* rock-salt ScN (space group Fm-3m), Hf substituting for Sc, 3.7% Hf: r²SCAN density of states within about 0.4 eV of the Fermi level 0.061 states/eV per atom
* NbRhPtCu (space group I4̄m2, no. 119), Pd at the Pt position (Pd(Pt)), site fraction 1/8: PBEsol density of states within about 0.4 eV of the Fermi level 0.435 states/eV per atom
* Mn₄AlGe (space group Pmc2₁, no. 26), neutral Ge-on-Mn antisite (Ge(Mn)) (next to 3 Al, 2 Ge and 7 Mn), cell size N_atoms = 24: HSE06 density of states within about 0.4 eV of the Fermi level 0.405 states/eV per atom, spin polarisation near the Fermi level -33.22 %, net spin moment of the cell 54.44 μB, largest spin moment on one atom 3.941 μB
* Mg₃Y₂Cu (space group R3̄m, no. 166), Fe at the Cu position (Fe(Cu)), site fraction 1/4: HSE06 density of states within about 0.4 eV of the Fermi level 0.669 states/eV per atom, spin polarisation near the Fermi level -4.08 %, largest spin moment on one atom 3.288 μB